Calculated properties

rev-vdW-DF2 predicts that the step HI* + Cl* → HCl* + I* on the (110) facet of Mo has an I–H distance in the transition state, breaking bond of 1.87 Å, a dTS(H-Cl), forming bond of 1.70 Å, a rigid-slab imaginary frequency at the first-order saddle point, given as a positive number of 310 cm^-1, a net atomic Bader charges summed over the adsorbate in the transition state of -0.60 e and a zero-point vibrational energy correction to the forward reaction barrier of -0.05 eV.